Simulation summary

Compound; Symmetry; Case; Method; Remark; Surface energy σ [J/m2]
Lu12Zr10GeSiO42; P1; (-111) surface; r2SCAN; may be polar; 1.27
Nb10O23(201) surface; C2/m; -; r2SCAN; -; 0.76